Simulation summary

halite-type AlN with boron replacing 8.33% of the host cations, no applied stress, one SQS realization with cell contents Al44B4N48 by r2SCAN+rVV10 → effective coordination number of Al 5.7, average bond distance of Al to its bonded neighbors 2.010 Å, effective coordination number of B 3.0, average bond distance of B to its bonded neighbors 1.494 Å, effective coordination number of N 4.6, average bond distance of N to its bonded neighbors 1.889 Å
zinc blende AlN with Dy on 8.33% of the cation sites, stress-free, one quasi-random Al44Dy4N48 cell by r2SCAN+rVV10 → effective coordination number of Al 4.0, average bond distance of Al to its bonded neighbors 1.900 Å, effective coordination number of Dy 4.0, average bond distance of Dy to its bonded neighbors 2.191 Å, effective coordination number of N 3.8, average bond distance of N to its bonded neighbors 1.908 Å
(Zn, Hf) co-doped layered hexagonal AlN with 25% Zn and 25% Hf on the cation sites, layers held flat, no applied stress, one SQS realization with cell contents Al24Zn12Hf12N48 by r2SCAN+rVV10 → effective coordination number of Al 4.3, average bond distance of Al to its bonded neighbors 1.960 Å, effective coordination number of Zn 4.2, average bond distance of Zn to its bonded neighbors 2.085 Å, effective coordination number of Hf 4.6, average bond distance of Hf to its bonded neighbors 2.090 Å
Al0.67Sc0.33N (wurtzite), Ge content 18.8% of cation sites, compensating cation vacancies 6.25% of cation sites, no applied stress, one SQS realization with cell contents Al20Sc16Ge9N48 by r2SCAN+rVV10 → effective coordination number of Al 3.9, average bond distance of Al to its bonded neighbors 1.902 Å, effective coordination number of Sc 4.1, average bond distance of Sc to its bonded neighbors 2.089 Å, effective coordination number of Ge 3.9, average bond distance of Ge to its bonded neighbors 1.872 Å
Ga and Y co-doped wurtzite AlN (12.5% and 12.5% of cation sites, respectively), no applied stress, one SQS realization with cell contents Al36Ga6Y6N48 by r2SCAN+rVV10 → effective coordination number of Al 4.0, average bond distance of Al to its bonded neighbors 1.903 Å, effective coordination number of Y 4.0, average bond distance of Y to its bonded neighbors 2.187 Å, effective coordination number of Ga 4.0, average bond distance of Ga to its bonded neighbors 1.967 Å
monoclinic Hf0.5Zr0.5O2 of space group P21/c doped with La (6.25% of cation sites) and Al (6.25% of cation sites), compensated by vacancies on 3.12% of O sites, no applied stress, one SQS realization with cell contents Hf14Zr14La2Al2O62 by r2SCAN+rVV10 → effective coordination number of Al 4.6, average bond distance of Al to its bonded neighbors 1.895 Å, effective coordination number of O 3.2, average bond distance of O to its bonded neighbors 2.118 Å
wurtzite AlN with Ga on 8.33% of the cation sites and Y on 8.33% of the cation sites, stress-free, one quasi-random Al40Ga4Y4N48 cell by r2SCAN+rVV10 → effective coordination number of Al 4.0, average bond distance of Al to its bonded neighbors 1.899 Å, effective coordination number of Ga 4.0, average bond distance of Ga to its bonded neighbors 1.962 Å, effective coordination number of Y 4.0, average bond distance of Y to its bonded neighbors 2.179 Å
wurtzite AlN with Sc on 25% of the cation sites, (0001) film at +1% biaxial strain, one quasi-random Al36Sc12N48 cell by r2SCAN+rVV10 → effective coordination number of Al 4.0, average bond distance of Al to its bonded neighbors 1.909 Å, effective coordination number of Sc 4.0, average bond distance of Sc to its bonded neighbors 2.083 Å, effective coordination number of N 3.8, average bond distance of N to its bonded neighbors 1.938 Å
wurtzite AlN with Mg on 33.3% of the cation sites and Ta on 16.7% of the cation sites, stress-free, one quasi-random Al24Mg16Ta8N48 cell by r2SCAN+rVV10 → effective coordination number of Al 3.8, average bond distance of Al to its bonded neighbors 1.898 Å, effective coordination number of Ta 3.9, average bond distance of Ta to its bonded neighbors 1.951 Å, effective coordination number of Mg 3.9, average bond distance of Mg to its bonded neighbors 2.050 Å
wz-AlN with a cation-site Sb concentration of 8.33%, no applied stress, one SQS realization with cell contents Al44Sb4N48 by r2SCAN+rVV10 → effective coordination number of Al 4.0, average bond distance of Al to its bonded neighbors 1.903 Å, effective coordination number of Sb 3.2, average bond distance of Sb to its bonded neighbors 2.114 Å, effective coordination number of N 3.9, average bond distance of N to its bonded neighbors 1.911 Å
t-Hf0.5Zr0.5O2:Al (P42/nmc) with 6.25% Al on the cation sublattice and 1.56% charge-compensating V_O on the O sublattice, coherent with the (001) plane of the polar phase at -2% biaxial strain, in its own most stable orientation, one SQS supercell (Hf15Zr15Al2O63) by r2SCAN+rVV10 → effective coordination number of Al 4.0, average bond distance of Al to its bonded neighbors 1.816 Å, effective coordination number of Hf 6.6, average bond distance of Hf to its bonded neighbors 2.118 Å, effective coordination number of Zr 6.7, average bond distance of Zr to its bonded neighbors 2.138 Å
AlN in the flat-layer P6_3/mmc-type hexagonal structure (planarity imposed), 16.7% of cation sites occupied by Gd, pinned to the wurtzite polymorph's (0001) surface mesh, biaxial in-plane strain of +1%, cation disorder from a single Al40Gd8N48 SQS by r2SCAN+rVV10 → effective coordination number of Al 3.5, average bond distance of Al to its bonded neighbors 1.858 Å, effective coordination number of Gd 4.4, average bond distance of Gd to its bonded neighbors 2.211 Å, effective coordination number of N 3.2, average bond distance of N to its bonded neighbors 1.870 Å
wz-Al0.83Sc0.17N with a cation-site Lu concentration of 16.7%, no applied stress, one SQS realization with cell contents Al32Sc8Lu8N48 by r2SCAN+rVV10 → effective coordination number of Al 4.0, average bond distance of Al to its bonded neighbors 1.911 Å, effective coordination number of Lu 4.0, average bond distance of Lu to its bonded neighbors 2.153 Å, effective coordination number of Sc 4.0, average bond distance of Sc to its bonded neighbors 2.085 Å
wurtzite AlN with Zn on 16.7% of the cation sites and Ti on 16.7% of the cation sites, (0001) film at -3% biaxial strain, one quasi-random Al32Zn8Ti8N48 cell by r2SCAN+rVV10 → effective coordination number of Al 3.9, average bond distance of Al to its bonded neighbors 1.866 Å, effective coordination number of Zn 3.9, average bond distance of Zn to its bonded neighbors 1.993 Å, effective coordination number of Ti 3.9, average bond distance of Ti to its bonded neighbors 1.899 Å
wurtzite Al0.75Sc0.25N with Mg on 2.08% of the cation sites and O on 2.08% of the anion sites, stress-free, one quasi-random Al35Sc12MgN47O cell by r2SCAN+rVV10 → effective coordination number of Al 4.0, average bond distance of Al to its bonded neighbors 1.901 Å, effective coordination number of Sc 4.0, average bond distance of Sc to its bonded neighbors 2.071 Å, effective coordination number of Mg 4.0, average bond distance of Mg to its bonded neighbors 2.035 Å
nonpolar Pbcn phase of Hf0.5Zr0.5O2 with 12.5% cation-site Al and 6.25% anion-site F substitution, no applied stress, one SQS realization with cell contents Hf14Zr14Al4O60F4 by r2SCAN+rVV10 → effective coordination number of Al 5.6, average bond distance of Al to its bonded neighbors 1.898 Å, effective coordination number of Hf 5.8, average bond distance of Hf to its bonded neighbors 2.084 Å, effective coordination number of Zr 6.5, average bond distance of Zr to its bonded neighbors 2.141 Å
wurtzite AlN with Yb on 16.7% of the cation sites, stress-free, one quasi-random Al40Yb8N48 cell by r2SCAN+rVV10 → effective coordination number of Al 4.0, average bond distance of Al to its bonded neighbors 1.904 Å, effective coordination number of Yb 4.0, average bond distance of Yb to its bonded neighbors 2.168 Å, effective coordination number of N 3.7, average bond distance of N to its bonded neighbors 1.922 Å
wurtzite-structure AlN alloyed with B at 16.7% cation-site occupancy, B atoms filling entire columns along c, fully relaxed Al40B8N48 supercell by r2SCAN+rVV10 → effective coordination number of Al 4.0, average bond distance of Al to its bonded neighbors 1.879 Å, effective coordination number of B 3.9, average bond distance of B to its bonded neighbors 1.640 Å, effective coordination number of N 3.6, average bond distance of N to its bonded neighbors 1.811 Å
tetragonal (P42/nmc) Hf0.5Zr0.5O2 with Al on 6.25% of the cation sites and Ta on 6.25% of the cation sites, clamped to the polar phase's (001) plane at +2% biaxial strain, in its own lowest orientation, one quasi-random Hf14Zr14Al2Ta2O64 cell by r2SCAN+rVV10 (remark: the tetragonal cell is distorted, and is tetragonal only on average) → effective coordination number of Al 4.0, average bond distance of Al to its bonded neighbors 1.807 Å, effective coordination number of Hf 6.2, average bond distance of Hf to its bonded neighbors 2.122 Å, effective coordination number of Zr 5.9, average bond distance of Zr to its bonded neighbors 2.120 Å
Mg and Ge co-doped wurtzite AlN (25% and 25% of cation sites, respectively), no applied stress, one SQS realization with cell contents Al24Mg12Ge12N48 by r2SCAN+rVV10 → effective coordination number of Al 3.9, average bond distance of Al to its bonded neighbors 1.891 Å, effective coordination number of Mg 3.9, average bond distance of Mg to its bonded neighbors 2.042 Å, effective coordination number of Ge 3.8, average bond distance of Ge to its bonded neighbors 1.867 Å
graphitic-like hexagonal AlN (planarity enforced) with all-In cation columns along c making up 16.7% of the cation sites, fully relaxed Al40In8N48 supercell by r2SCAN+rVV10 → effective coordination number of Al 4.3, average bond distance of Al to its bonded neighbors 1.948 Å, effective coordination number of In 5.0, average bond distance of In to its bonded neighbors 2.148 Å, effective coordination number of N 4.3, average bond distance of N to its bonded neighbors 1.973 Å
NaCl-type AlN with 4.17% Ca and 2.08% Ta substitution on the cation sublattice, no applied stress, one SQS realization with cell contents Al45Ca2TaN48 by r2SCAN+rVV10 → effective coordination number of Al 5.9, average bond distance of Al to its bonded neighbors 2.030 Å, effective coordination number of Ta 6.0, average bond distance of Ta to its bonded neighbors 2.063 Å, effective coordination number of Ca 6.0, average bond distance of Ca to its bonded neighbors 2.216 Å
cation-deficient wurtzite AlN with 4.17% of cation sites vacant to compensate O on 12.5% of anion sites, fully relaxed Al46N42O6 supercell by r2SCAN+rVV10 → effective coordination number of Al 4.0, average bond distance of Al to its bonded neighbors 1.876 Å, effective coordination number of N 4.0, average bond distance of N to its bonded neighbors 1.885 Å, effective coordination number of O 2.8, average bond distance of O to its bonded neighbors 1.802 Å
wz-AlN with a cation-site Lu concentration of 16.7%, (0001) film, -2% biaxial strain, one Al40Lu8N48 SQS by r2SCAN+rVV10 → effective coordination number of Al 4.0, average bond distance of Al to its bonded neighbors 1.887 Å, effective coordination number of Lu 4.0, average bond distance of Lu to its bonded neighbors 2.131 Å, effective coordination number of N 3.8, average bond distance of N to its bonded neighbors 1.905 Å